DFT results

When Li4Sr3Ge2N6 in C2/m is calculated with r2SCAN meta-GGA, the root-mean-square displacement of lithium atoms along a at 298 K is 0.111 angstrom, the Li rms displacement from equilibrium along b, ⟨u_b²⟩^(1/2), at 298 K is 0.118 angstrom, the root-mean-square displacement of lithium along the c axis at 298 K is 0.109 angstrom, the root-mean-square displacement of strontium atoms along a at 298 K is 0.096 angstrom, the Sr rms displacement from equilibrium along b, ⟨u_b²⟩^(1/2), at 298 K is 0.104 angstrom and the root-mean-square displacement of strontium along the c axis at 298 K is 0.096 angstrom.